DFT results

We ran r²SCAN+D3(BJ) on ZrSe2 [Fm-3m, no. 225] and found that its volume is 23 A^3/atom. We ran RPBE+D3(BJ) on InGaSe2 [P63mc] and found that its harmonic average of the effective mass of holes over crystal directions is 0.171 m0. We ran DFT-PBE on CuZn2CdO4 [Pm, no. 6] (remark: doubtful: the cell isn't fully relaxed) and found that its volume is 13 A^3/atom. When ordered Sn0.5Ge0.5Se0.5Te0.5 [Pmn2_1, no. 31] is calculated with optB88-vdW, the electron effective mass m* is 0.28 m0. When HgV2O4 [I4_1/a, no. 88] is calculated with DFT (r2SCAN), the maximum atom-resolved spin moment is 1.850 μB. When Li2SnCl6 [Fm-3m, no. 225] is calculated with DFT-PBEsol, the E_form is -1.2 eV per atom. When Al5B2P7 [Imm2, no. 44] (-1.5% biaxial strain parallel to (001)) is calculated with PET-OMat-S+D3(BJ) (machine-learned potential), the strain-induced change in total energy is 4.261 meV per atom and the ⟨σ_∥⟩ (tension positive) is -2.652 GPa. We ran PET-OMAD-S (machine-learned potential) on a 2D sheet of ZrTe2 (remark: without LO-TO splitting) and found that its highest-frequency Γ mode without LO–TO splitting is 224 cm⁻¹.